DFT results

Q: What does HSE06 hybrid DFT give for the (Mg_Al–Cu_i) defect complex in α-aluminum oxide (charge -1, spin 1/2, about C3 symmetry, nucleus: Mg with 6 O at 1.91 to 2.20 Å, part of the defect, 2.48 Å from the atom with the most spin) (remark: this charge is never the stable one; the isotropic part lacks core polarization)?
A: The principal ²⁵Mg hyperfine value (smallest in size) is -0.36 MHz, the principal ²⁵Mg hyperfine value (middle in size) is -0.36 MHz and the principal ²⁵Mg hyperfine value (largest in size) is -0.60 MHz.